First-principles data

When cubic rubidium bismuth sulfide (Rb₃BiS₃) (P2₁3) is calculated with r2SCAN+rVV10, the average Bader charge of Rb is 0.80 e, the average Bader charge of Bi is 1.04 e and the average Bader charge of S is -1.15 e.
We ran r2SCAN on rhombohedral titanium tin selenide (TiSnSe₂) (R-3m) and found that its average Bader charge of Ti is 1.64 e, its average Bader charge of Sn is 0.34 e and its average Bader charge of Se is -0.99 e.
When hexagonal BaSnGe₃O₉ (P-6c2) is calculated with r2SCAN, the average Bader charge of Ba is 1.72 e, the average Bader charge of Sn is 2.67 e, the average Bader charge of Ge is 2.50 e and the average Bader charge of O is -1.32 e.
We ran r2SCAN on cubic Ti₆PtAu intermetallic (Pm-3) and found that its average Bader charge of Ti is 0.89 e, its average Bader charge of Pt is -2.82 e and its average Bader charge of Au is -2.50 e.
When orthorhombic PtAuIn intermetallic (Pmc2₁) is calculated with r2SCAN, the average Bader charge of Pt is -0.58 e, the average Bader charge of Au is -0.36 e and the average Bader charge of In is 0.93 e.
We ran r2SCAN+U+rVV10 on RbMnSn2I8 (P-1) and found that its average Bader charge of Rb is 0.84 e, its average Bader charge of Mn is 1.20 e, its average Bader charge of Sn is 0.98 e and its average Bader charge of I is -0.50 e.
When TiFeRh4Zn2 (P4/mmm) is calculated with r2SCAN, the average Bader charge of Ti is 1.55 e, the average Bader charge of Fe is 0.72 e, the average Bader charge of Rh is -0.74 e and the average Bader charge of Zn is 0.35 e.
We ran r2SCAN on monoclinic strontium bismuth palladium oxide (Sr₂BiPdO₆) (P2₁/c) and found that its average Bader charge of Sr is 1.63 e, its average Bader charge of Bi is 2.35 e, its average Bader charge of Pd is 1.41 e and its average Bader charge of O is -1.17 e.
We ran r2SCAN on trigonal strontium copper rhodium oxide (Sr₃Cu₂RhO₉) (P-3m1) and found that its average Bader charge of Sr is 1.64 e, its average Bader charge of Cu is 1.44 e, its average Bader charge of Rh is 1.94 e and its average Bader charge of O is -1.08 e.
When monoclinic AgBiGe₂Se₆ (C2/c) is calculated with r2SCAN+rVV10, the average Bader charge of Ag is 0.39 e, the average Bader charge of Bi is 1.17 e, the average Bader charge of Ge is 1.01 e and the average Bader charge of Se is -0.60 e.
We ran r2SCAN on Hf2Cu2Ga3 (C2/m) and found that its average Bader charge of Hf is 1.48 e, its average Bader charge of Cu is -0.68 e and its average Bader charge of Ga is -0.54 e.
When CsTlCoI4 (P21/m) is calculated with r2SCAN+U+rVV10, the average Bader charge of Cs is 0.81 e, the average Bader charge of Tl is 0.66 e, the average Bader charge of Co is 0.86 e and the average Bader charge of I is -0.58 e.
We ran r2SCAN on tetragonal TiNbMoZn intermetallic (P4mm) and found that its average Bader charge of Ti is 1.16 e, its average Bader charge of Nb is 0.56 e, its average Bader charge of Mo is -0.88 e and its average Bader charge of Zn is -0.84 e.
We ran r2SCAN on orthorhombic Ca₃Au₂Sn₃ intermetallic (Cmcm) and found that its average Bader charge of Ca is 1.40 e, its average Bader charge of Au is -1.32 e and its average Bader charge of Sn is -0.52 e.
We ran r2SCAN on monoclinic silver bismuth tantalum oxide (AgBi₂TaO₆) (P2₁/c) and found that its average Bader charge of Ag is 0.63 e, its average Bader charge of Bi is 1.95 e, its average Bader charge of Ta is 3.02 e and its average Bader charge of O is -1.26 e.
We ran r2SCAN on tetragonal LaMg₁₁ intermetallic (I4₁/amd) and found that its average Bader charge of La is 1.24 e.
When rhombohedral NiBO₃ (R-3c) is calculated with r2SCAN+U, the average Bader charge of Ni is 1.52 e, the average Bader charge of B is 2.42 e and the average Bader charge of O is -1.31 e.
We ran r2SCAN on hexagonal Y₃Pd₂AgIn₃ intermetallic (P-62m) and found that its average Bader charge of Y is 1.68 e, its average Bader charge of Pd is -1.52 e, its average Bader charge of Ag is -0.88 e and its average Bader charge of In is -0.37 e.
When rhombohedral magnesium platinum oxide (MgPtO₃) (R3c) is calculated with r2SCAN, the average Bader charge of Mg is 1.76 e, the average Bader charge of Pt is 1.58 e and the average Bader charge of O is -1.11 e.
We ran r2SCAN on tetragonal Y₂RuIr₃Ga₄ intermetallic (P-4m2) and found that its average Bader charge of Y is 1.85 e, its average Bader charge of Ru is -0.78 e, its average Bader charge of Ir is -1.49 e and its average Bader charge of Ga is 0.39 e.
We ran r2SCAN on MgAg5Zn2Ga (Cmc21) and found that its average Bader charge of Mg is 1.53 e, its average Bader charge of Ag is -0.32 e, its average Bader charge of Zn is 0.07 e and its average Bader charge of Ga is -0.09 e.
We ran r2SCAN+rVV10 on orthorhombic KCaIBr₂ (Cmcm) and found that its average Bader charge of K is 0.85 e, its average Bader charge of Ca is 1.55 e, its average Bader charge of I is -0.77 e and its average Bader charge of Br is -0.81 e.
When Ca2Mg3Pt2Sn (Cm) is calculated with r2SCAN, the average Bader charge of Ca is 1.36 e, the average Bader charge of Mg is 1.25 e, the average Bader charge of Pt is -2.92 e and the average Bader charge of Sn is -0.63 e.
We ran r2SCAN on tetragonal calcium nickel aluminum phosphide (Ca₂Ni₇AlP₃) (I-4m2) and found that its average Bader charge of Ca is 1.38 e, its average Bader charge of Ni is -0.31 e, its average Bader charge of Al is 1.84 e and its average Bader charge of P is -0.82 e.